Calculated properties

AlGa$_{2}$S$_{6}$Sc (#146) by SevenNet-l3i5+D3(BJ) (machine-learned potential) -> enthalpy of formation -1.11 eV per atom
ordered Hf$_{0.5}$Ti$_{0.5}$WSi$_{2}$ (#6) by rVV10 (remark: doubtful: it includes the strain energy of another functional's geometry) -> enthalpy of formation -0.23 eV per atom
Cl$_{4}$CuZn (#115) by PBE+D3(BJ) -> enthalpy of formation -0.84 eV per atom
ordered NbSnS$_{1.5}$Se$_{2.5}$ (#156) by SevenNet-l3i5 (machine-learned potential) (remark: doubtful: it includes the strain energy of another functional's geometry) -> enthalpy of formation -0.43 eV per atom
Ba4Ti2MnO10 (I4/mmm) by PBE+U -> enthalpy of formation -3.14 eV per atom
ordered Ta$_{0.125}$Nb$_{0.875}$N (#42) by PET-OMat-S (machine-learned potential) -> enthalpy of formation -1.15 eV per atom
Ba2Ag2CTe (P-6m2) by PET-OMat-S (machine-learned potential) -> enthalpy of formation 0.01 eV per atom
SnMo3S8 (Imm2) by SevenNet-0 (machine-learned potential) (remark: doubtful: it includes the strain energy of another functional's geometry) -> enthalpy of formation -0.61 eV per atom